Q: What does r²SCAN give for CaCd2TeO6 (P21/c)?
A: The theoretical bandgap is 2.44 eV.